Simulation summary

SrP₃ [C2/m], (20-1) face, Sr termination above Sr and 6 P, from the bulk band edges by r²SCAN -> electron affinity (EA) 2.33 eV
BeAlSiO₄(OH) [P2₁/c], (12-1) face, Be (out of BeO₃) termination above 2 O, BeH, 3 O (out of BeO₃) and O, from the bulk band edges by r²SCAN -> electron affinity (EA) 1.49 eV